formula; symmetry; system; functional; remark; result; expt.
CaCu2Al; P63/mmc; -; WC; -; electronic DOS in a window of about ±0.2 eV centered on the Fermi energy 0.458 states/eV per atom; -
Pb2Be4S3Se3; P3m1; -; PET-MAD-S 1.6 (machine-learned potential); without LO-TO splitting; ω_max(Γ) 541 cm-1; -
triclinic N2IBrCl2; P-1; -; HSE06+D3(BJ); doubtful: the cell may not be fully relaxed; max. Γ phonon freq. (computed cell) 2467 cm-1; -
orthorhombic Al3P2As; C222; -; PET-OMat-S (machine-learned potential); -; volume per atom 21.7 Å³ per atom; -
hexagonal H (hydrogen); P6_3/mmc; at a pressure of 1 GPa; sX-LDA; -; computed band-gap energy 7.96 eV; H2 (solid, P63/mmc): optical gap = 10.9 eV (electronic excitation threshold at zero pressure)
orthorhombic WMg2O5; Cmcm; -; HSE06+BSE; -; "Eb^exc of the direct-exciton ground state 1.483 eV; lowest optically allowed excitonic transition energy 3.390 eV; real part of the complex refractive index at 589 nm with excitonic effects 2.100"; -
Cs2HgSe; Fm-3m; -; SCAN; -; computed minimum direct energy gap 2.109 eV; -
rhombohedral SnAl2BaO6; R-3; -; r2SCAN meta-GGA; -; "ε∞ (isotropic average) 2.992; direction-averaged n(0) 1.730; refractive index difference ne − no -0.035"; -
cubic GaNaFr2Cl6; Fm-3m; -; HSE06 hybrid DFT; -; computed band-gap energy 4.18 eV; -
KNaTeBr6; P312; -; MS2; -; computed band-gap energy 2.74 eV; -
monoclinic AlIn3N2SbP; Cm; -; DFT (PBEsol); -; "mass per unit volume 5.595 g/cm³; average nearest-neighbor distance 2.192 Å; lattice constant a 14.23 Å; b lattice parameter 3.877 Å; unit cell dimension c 6.725 Å; lattice angle β of the conventional cell 118.0 °"; -
Li3PTe4; P-43m; -; MVS; -; computed band-gap energy 1.49 eV; -
tetragonal SrCsH2F; P4/mmm; +2% biaxial strain parallel to (001); DFT (PBEsol); without LO-TO splitting; ω_max(Γ) 968 cm-1; -
trigonal Pt3Se4Te2; P3m1; uniaxial strain ∥ [11-20]: +1.6%, transverse dimensions constant; HSEsol; -; computed band-gap energy 0.00 eV; -
hexagonal Sr3Si5; P-62m; -; mBEEF; -; electronic DOS in a window of about ±0.2 eV centered on the Fermi energy 0.294 states/eV per atom; -
AuGeAs2; C2/m; +0.75% biaxial strain in the (010) plane; PET-OMat-S (machine-learned potential); -; frequency of the lowest Γ-point optical mode (negative values denote imaginary frequencies) -30.39 cm-1; -
cubic Au7Pd; Fm-3m; -; HSE06 hybrid DFT; -; "Poisson's ratio νH in the Hill approximation 0.434; speed of sound (longitudinal, polycrystalline) 3.124 km/s; transverse sound velocity vt of the polycrystalline aggregate 1.064 km/s; θD^el 139.5 K"; -
InGaBAs3; Cm; -; PET-MAD-S 1.6 (machine-learned potential); -; volume per atom 20.9 Å³ per atom; -
tetragonal InTi2Si; P4/mmm; -; DFT (PBEsol); -; computed band-gap energy 0.00 eV; -
akimotoite (magnesium metasilicate); -; [11-20], [0001] shear strain component = +2.25%; DD-RSH-CAM; -; computed band-gap energy 10.39 eV; unstrained MgSiO3 (enstatite, Pbca): band gap = 8.8 eV (300 K, normal-incidence specular reflectance)
La4Cu3Zn; P4/mmm; at 8 GPa; r2SCAN+SOC; -; volume per atom 22.1 Å³ per atom; -
cubic ZnV3; Pm-3n; constrained to the V3Au lattice; MACE-MPA-0 (machine-learned potential); without LO-TO splitting; ω_max(Γ) 148 cm-1; -
rhombohedral GaIn3Se3S; R3m; at a pressure of 2 GPa; DFT-LDA; -; volume per atom 24.9 Å³ per atom; -
monoclinic Cd4Mg2TeSSe4; C2/m; -0.75% biaxial strain parallel to (001); DFT (PBEsol); without LO-TO splitting; ω_max(Γ) 243 cm-1; -